DFT results

compound & symmetry & case & theory & result \\
\hline
Ag2Au5Sb & Cmmm & 121Sb Mössbauer spectrum & r2SCAN & Sb isomer shift δ (vs. InSb) -3.03 mm/s; nuclear quadrupole coupling constant of antimony -3.30 mm/s; electric field gradient (EFG) Vzz at antimony nuclei 7.52 ×10²¹ V/m²; EFG asymmetry (Sb) 0.64 \\
Sc7SbS5 & Cmcm, No. 63 & 121Sb Mössbauer spectrum & r2SCAN & Sb isomer shift δ (vs. InSb) 1.78 mm/s; nuclear quadrupole coupling constant of antimony 4.83 mm/s; electric field gradient (EFG) Vzz at antimony nuclei -11.0 ×10²¹ V/m²; EFG asymmetry (Sb) 0.71 \\
Ba4SbPCl2 & P2/m, No. 10 & 121Sb Mössbauer spectrum & r2SCAN+rVV10 & Sb isomer shift δ (vs. InSb) 1.16 mm/s; nuclear quadrupole coupling constant of antimony -2.48 mm/s; electric field gradient (EFG) Vzz at antimony nuclei 5.65 ×10²¹ V/m²; EFG asymmetry (Sb) 0.27 \\
scandium rhodium antimonide (ScRhSb) & F-43m, No. 216 & 121Sb Mössbauer spectrum & r2SCAN & Sb isomer shift δ (vs. InSb) 2.05 mm/s; nuclear quadrupole coupling constant of antimony 0.00 mm/s \\
sodium barium bismuth antimonide (Na2Ba2BiSb) & P-6m2, No. 187 & 121Sb Mössbauer spectrum & r2SCAN+rVV10 & Sb isomer shift δ (vs. InSb) 1.28 mm/s; nuclear quadrupole coupling constant of antimony -0.31 mm/s; electric field gradient (EFG) Vzz at antimony nuclei 0.71 ×10²¹ V/m²; EFG asymmetry (Sb) 0.00 \\
zirconium palladium antimonide (ZrPd7Sb2) & I4/mmm, No. 139 & 121Sb Mössbauer spectrum & r2SCAN & Sb isomer shift δ (vs. InSb) 1.28 mm/s; nuclear quadrupole coupling constant of antimony 2.33 mm/s; electric field gradient (EFG) Vzz at antimony nuclei -5.31 ×10²¹ V/m²; EFG asymmetry (Sb) 0.00 \\
hafnium niobium antimonide (HfNb2Sb) & Cmcm, No. 63 & 121Sb Mössbauer spectrum & r2SCAN & Sb isomer shift δ (vs. InSb) 2.52 mm/s; nuclear quadrupole coupling constant of antimony 0.95 mm/s; electric field gradient (EFG) Vzz at antimony nuclei -2.16 ×10²¹ V/m²; EFG asymmetry (Sb) 0.89 \\
BaCa2SbAs & P4mm & 121Sb Mössbauer spectrum & r2SCAN+rVV10 & Sb isomer shift δ (vs. InSb) 1.30 mm/s; nuclear quadrupole coupling constant of antimony 0.05 mm/s; electric field gradient (EFG) Vzz at antimony nuclei -0.103 ×10²¹ V/m²; EFG asymmetry (Sb) 0.00 \\
calcium platinum antimonide (CaPtSb) & P-6m2, No. 187 & 121Sb Mössbauer spectrum & r2SCAN & Sb isomer shift δ (vs. InSb) 1.64 mm/s; nuclear quadrupole coupling constant of antimony -1.35 mm/s; electric field gradient (EFG) Vzz at antimony nuclei 3.07 ×10²¹ V/m²; EFG asymmetry (Sb) 0.00 \\
K2AcSbTe4 & P2/m, No. 10 & 121Sb Mössbauer spectrum & r2SCAN+rVV10 & Sb isomer shift δ (vs. InSb) -7.26 mm/s; nuclear quadrupole coupling constant of antimony 1.11 mm/s; electric field gradient (EFG) Vzz at antimony nuclei -2.52 ×10²¹ V/m²; EFG asymmetry (Sb) 0.73 \\
ZrGeSb & P4/nmm, No. 129 & 121Sb Mössbauer spectrum & r2SCAN & Sb isomer shift δ (vs. InSb) 0.34 mm/s; nuclear quadrupole coupling constant of antimony -3.01 mm/s; electric field gradient (EFG) Vzz at antimony nuclei 6.86 ×10²¹ V/m²; EFG asymmetry (Sb) 0.00 \\
thorium palladium antimonide (Th6PdSb2) & P-62m, No. 189 & 121Sb Mössbauer spectrum & r2SCAN+rVV10 & Sb isomer shift δ (vs. InSb) 1.42 mm/s; nuclear quadrupole coupling constant of antimony 0.80 mm/s; electric field gradient (EFG) Vzz at antimony nuclei -1.82 ×10²¹ V/m²; EFG asymmetry (Sb) 0.00 \\
Na3Li2SbO5 & C2/m & 121Sb Mössbauer spectrum & r2SCAN & Sb isomer shift δ (vs. InSb) 7.45 mm/s; nuclear quadrupole coupling constant of antimony -10.11 mm/s; electric field gradient (EFG) Vzz at antimony nuclei 23.1 ×10²¹ V/m²; EFG asymmetry (Sb) 0.07 \\
NaAgSbBr6 & P312 & 121Sb Mössbauer spectrum & r2SCAN+rVV10 & Sb isomer shift δ (vs. InSb) -4.83 mm/s; nuclear quadrupole coupling constant of antimony -0.17 mm/s; electric field gradient (EFG) Vzz at antimony nuclei 0.38 ×10²¹ V/m²; EFG asymmetry (Sb) 0.00 \\
La5SbTe4 & I4/mmm, No. 139 & 121Sb Mössbauer spectrum & r2SCAN+rVV10 & Sb isomer shift δ (vs. InSb) 1.16 mm/s; nuclear quadrupole coupling constant of antimony 0.29 mm/s; electric field gradient (EFG) Vzz at antimony nuclei -0.66 ×10²¹ V/m²; EFG asymmetry (Sb) 0.00 \\
zirconium bismuth antimonide (Zr3Bi2Sb) & Cmcm, No. 63 & 121Sb Mössbauer spectrum & r2SCAN+rVV10 & Sb isomer shift δ (vs. InSb) 1.69 mm/s; nuclear quadrupole coupling constant of antimony 0.68 mm/s; electric field gradient (EFG) Vzz at antimony nuclei -1.54 ×10²¹ V/m²; EFG asymmetry (Sb) 0.60 \\
yttrium scandium antimonide (YScSb) & P4/nmm, No. 129 & 121Sb Mössbauer spectrum & r2SCAN & Sb isomer shift δ (vs. InSb) 2.02 mm/s; nuclear quadrupole coupling constant of antimony -1.33 mm/s; electric field gradient (EFG) Vzz at antimony nuclei 3.03 ×10²¹ V/m²; EFG asymmetry (Sb) 0.00 \\
Y2ScSbO7 & Imma, No. 74 & 121Sb Mössbauer spectrum & r2SCAN & Sb isomer shift δ (vs. InSb) 8.25 mm/s; nuclear quadrupole coupling constant of antimony -5.25 mm/s; electric field gradient (EFG) Vzz at antimony nuclei 12.0 ×10²¹ V/m²; EFG asymmetry (Sb) 0.37 \\
barium tin antimonide (Ba2Sn8Sb) & P-1, No. 2 & 121Sb Mössbauer spectrum & r2SCAN & Sb isomer shift δ (vs. InSb) -2.24 mm/s; nuclear quadrupole coupling constant of antimony 11.88 mm/s; electric field gradient (EFG) Vzz at antimony nuclei -27.1 ×10²¹ V/m²; EFG asymmetry (Sb) 0.29 \\
In3SbS6 & P2_1/m, No. 11 & 121Sb Mössbauer spectrum & r2SCAN+rVV10 & Sb isomer shift δ (vs. InSb) -7.18 mm/s; nuclear quadrupole coupling constant of antimony 6.72 mm/s; electric field gradient (EFG) Vzz at antimony nuclei -15.3 ×10²¹ V/m²; EFG asymmetry (Sb) 0.04 \\
zirconium platinum antimonide (Zr5PtSb3) & P6_3/mcm, No. 193 & 121Sb Mössbauer spectrum & r2SCAN & Sb isomer shift δ (vs. InSb) 1.84 mm/s; nuclear quadrupole coupling constant of antimony -1.52 mm/s; electric field gradient (EFG) Vzz at antimony nuclei 3.46 ×10²¹ V/m²; EFG asymmetry (Sb) 0.57 \\
MnSbTe2I & C2/m & 121Sb Mössbauer spectrum & r2SCAN+rVV10 & Sb isomer shift δ (vs. InSb) -5.33 mm/s; nuclear quadrupole coupling constant of antimony 5.99 mm/s; electric field gradient (EFG) Vzz at antimony nuclei -13.7 ×10²¹ V/m²; EFG asymmetry (Sb) 0.10 \\
Ba4Sb2N & I4/mmm, No. 139 & 121Sb Mössbauer spectrum & r2SCAN+rVV10 & Sb isomer shift δ (vs. InSb) 1.08 mm/s; nuclear quadrupole coupling constant of antimony 2.14 mm/s; electric field gradient (EFG) Vzz at antimony nuclei -4.87 ×10²¹ V/m²; EFG asymmetry (Sb) 0.00 \\
BaAgSb & P-6m2 & 121Sb Mössbauer spectrum & r2SCAN+rVV10 & Sb isomer shift δ (vs. InSb) 1.40 mm/s; nuclear quadrupole coupling constant of antimony 6.26 mm/s; electric field gradient (EFG) Vzz at antimony nuclei -14.3 ×10²¹ V/m²; EFG asymmetry (Sb) 0.00 \\